FeNi6Rh (space group P4/mmm) was studied in r²SCAN, where its site moments (Fe) equals 3.18 μB and its site moments (Rh) equals 0.83 μB.
Within r²SCAN+rVV10, Bi3AmS6 (space group P21/m) is found to have a site moments (Am) of 5.92 μB.
EuNaPS4 (space group #11) was studied in r²SCAN, where its site moments (Eu) equals 6.84 μB.
Fe7Ge (space group #139) was studied in r²SCAN, where its site moments (Ge) equals -0.13 μB.
Within r²SCAN+U+rVV10, TiPuRbCl6 (space group #15) is found to have a site moments (Pu) of 4.79 μB and a site moments (Ti) of 1.49 μB.
NpKRb2F6 (space group #14) was studied in r²SCAN, where its site moments (Np) equals 3.43 μB.
Within r²SCAN, In2ZrSc (space group #123) is found to have a site moments (Sc) of 0.43 μB.
Within r²SCAN, Co6Fe (space group #139) is found to have a site moments (Fe) of 3.00 μB.
Within r²SCAN, GdCuSi (space group P63/mmc) is found to have a site moments (Gd) of 7.10 μB and a site moments (Si) of -0.06 μB.
C8H20N2NiO6 (space group P21/c) was studied in r²SCAN+rVV10, where its site moments (Ni) equals 1.64 μB.
Within r²SCAN, Al2Ir2NiCrZr2 (space group #115) is found to have a site moments (Zr) of -0.10 μB, a site moments (Cr) of 3.18 μB, a site moments (Ni) of -0.77 μB and a site moments (Al) of -0.05 μB.
Within r²SCAN+rVV10, RuLiKCl6 (space group #163) is found to have a site moments (Ru) of 1.33 μB and a site moments (Cl) of 0.05 μB.